Calculated properties

- F_i at the NiAl(110)/w-AlN(000-1) (N-terminated) commensurate interface, one solute atom per 0.93 nm², matched at 8:11 surface cells, rotated by 12.4°, AlN strained by 3.7% and -2.7%: r2SCAN (remark: this method missed its lab check; an idealized interface, with no sites tried inside the AlN; a lower, rearranged form on a fracture surface isn't counted; the conductor would break within itself first; includes a transfer of charge that parted faces wouldn't have) ΔW$_{sep}$ per solute atom (Rice-Wang), solute on the AlN fracture surface, negative for embrittlement 1.05 eV, change in ideal work of separation per unit area on solute segregation, solute remaining on the AlN surface 0.18 J/m^2
- Al$_3$Sc (L12, Cu3Au structure type), Σ5 (310)[001] symmetric tilt GB, Mo on Al site, one solute atom per 1.06 nm²: RPBE (remark: not checked against measurements) ΔW$_{sep}$ per solute atom (Rice-Wang), as-cleaved solute site, negative for embrittlement 1.01 eV
- vanadium at the [1-10] tilt Σ3 (112) symmetric coincidence-site-lattice grain boundary in BCC Mo, one solute atom per 0.73 nm²: RPBE (remark: only its sign in r2SCAN was checked against measurements) free-surface minus interface segregation energy per solute atom (Rice-Wang, negative = embrittling), with the most stable site on either fracture surface -0.16 eV
- Cl replacing Si at the (114)[1-10] STGB in C11b MoSi$_2$, one solute atom per 0.81 nm²: RPBE (remark: not checked against measurements; the fracture surfaces are metastable) ΔW$_{sep}$ per solute atom (Rice-Wang), as-cleaved solute site, negative for embrittlement -3.76 eV
- B replacing Si at the NiSi$_2$(111)/TiN(111) coincidence interface (Si-terminated NiSi$_2$, N-terminated TiN), one solute atom per 0.88 nm², matched at 7:12 surface cells, rotated by 10.9°, TiN strained by -2.8% and -2.8%: PBEsol (remark: the same calculation in r2SCAN missed its lab check; an idealized interface, with no sites tried inside the TiN; the conductor would break within itself first; the fracture surfaces are metastable) ΔW$_{sep}$ per solute atom (Rice-Wang), solute on the TiN fracture surface, negative for embrittlement -2.00 eV
- antimony segregated at the Mo(001)∥TiN(001) coincidence interface, one solute atom per 0.79 nm², matched at 8:9 surface cells, rotated by 45°, TiN strained by -0.7% and -0.7%: r2SCAN (remark: this method missed its lab check; an idealized interface, with no sites tried inside the TiN) solute-induced change in the work of separation per solute atom in the Rice-Wang model, solute on the Mo side after fracture (negative = embrittling) -2.17 eV, Δ(2γ_int), solute on the Mo fracture surface -0.44 J/m^2
- C substituting for Si at the coincidence interface of B20 CoSi(001) with Ta-terminated WC-type TaN(0001), one solute atom per 1.54 nm², matched at 8:21 surface cells, rotated by 0°, TaN strained by -0.5% and -1.5%: r2SCAN (remark: this method missed its lab check; an idealized interface, with no sites tried inside the TaN; r2SCAN probably overstates its magnetism; may not be fully relaxed; the host has moments that may be an artifact; the interface was relaxed in a higher electronic state; the conductor would break within itself first) ΔW$_{sep}$ per solute atom (Rice-Wang), solute on the CoSi fracture surface, negative for embrittlement 1.28 eV, change in ideal work of separation per unit area on solute segregation, solute remaining on the CoSi surface 0.13 J/m^2
- P replacing Ru at the coincidence interface between RuAl(110) and Ti(0001), one solute atom per 1.26 nm², matched at 10:18 surface cells, rotated by 5.3°, Ti strained by -2.2% and -4.2%: PBEsol (remark: the same calculation in r2SCAN missed its lab check; an idealized interface, with no sites tried inside the Ti; the conductor would break within itself first) ΔW$_{sep}$ per solute atom (Rice-Wang), solute on the RuAl fracture surface, negative for embrittlement -1.55 eV
- (011) twin boundary in monoclinic HfO$_2$ with Zr substituted on a Hf site, charge 0, one solute atom per 1.13 nm²: DD-PBE0 (remark: not checked against measurements; the cut leaves faces that lie above the crystal's plain ones) free-surface minus interface segregation energy per solute atom (Rice-Wang, negative = embrittling), with the most stable site on either fracture surface -0.11 eV
- Ru at the coincidence interface of Rh(111) with TiN(001), one solute atom per 1.00 nm², matched at 16:11 surface cells, rotated by 4.3°, TiN strained by 2.4% and -0.8%: PBEsol (remark: the same calculation in r2SCAN missed its lab check; an idealized interface, with no sites tried inside the TiN) ΔW$_{sep}$ per solute atom (Rice-Wang), solute on the TiN fracture surface, negative for embrittlement 3.39 eV
- Al on the Ni site at the (111) twin boundary in MnP-type NiSi, one solute atom per 1.14 nm²: PBEsol (remark: not checked against measurements; the cut leaves faces that lie above the crystal's plain ones) ΔW$_{sep}$ per solute atom (Rice-Wang), as-cleaved solute site, negative for embrittlement -0.49 eV
- Ru at the Σ13 (320)[001] STGB in fcc Cu, one solute atom per 0.69 nm²: r2SCAN (remark: only its sign was checked against measurements) ΔW$_{sep}$ per solute atom (Rice-Wang), as-cleaved solute site, negative for embrittlement 0.88 eV, solute-induced change in work of separation, without solute migration to a more stable surface site 0.20 J/m^2
- tungsten at the coincidence-lattice interface of copper (111) with the (0001) face of β-phase Si$_3$N$_4$, one solute atom per 0.50 nm², matched at 9:1 surface cells, rotated by 0°, Si3N4 strained by -0.3% and -0.3%: r2SCAN (remark: this method missed its lab check; an idealized interface, with no sites tried inside the Si3N4; the fracture surfaces are metastable; the conductor would break within itself first; holds only for this coverage, as the guest rebuilds the face; includes a transfer of charge that parted faces wouldn't have) ΔW$_{sep}$ per solute atom (Rice-Wang), solute on the Si$_3$N$_4$ fracture surface, negative for embrittlement -0.88 eV, change in ideal work of separation per unit area on solute segregation, solute remaining on the Si$_3$N$_4$ surface -0.28 J/m^2
- Mn substitution for Al at the Al-terminated θ-CuAl$_2$(001) ∥ N-terminated WC-type TaN(0001) CSL interface, one solute atom per 1.08 nm², matched at 3:15 surface cells, rotated by 15°, TaN strained by 0.1% and -3.7%: r2SCAN (remark: this method missed its lab check; an idealized interface, with no sites tried inside the TaN; may depend strongly on the coverage; the conductor would break within itself first; the fracture surfaces are metastable) ΔW$_{sep}$ per solute atom (Rice-Wang), solute on the CuAl$_2$ fracture surface, negative for embrittlement -0.15 eV, change in ideal work of separation per unit area on solute segregation, solute remaining on the CuAl$_2$ surface -0.02 J/m^2
- interstitial O at the coincidence interface of Si-terminated CoSi2(111) with Si-terminated 3C-SiC(111), one solute atom per 1.10 nm², matched at 9:13 surface cells, rotated by 13.9°, SiC strained by 1.5% and 1.5%: RPBE (remark: the same calculation in r2SCAN missed its lab check; an idealized interface, with no sites tried inside the SiC) ΔW$_{sep}$ per solute atom (Rice-Wang), solute on the CoSi$_2$ fracture surface, negative for embrittlement 0.26 eV
- Mo at the Σ3 (111)[1-10] symmetric tilt grain boundary in fcc Rh, one solute atom per 0.75 nm²: RPBE (remark: only its sign in r2SCAN was checked against measurements) free-surface minus interface segregation energy per solute atom (Rice-Wang, negative = embrittling), with the most stable site on either fracture surface -0.27 eV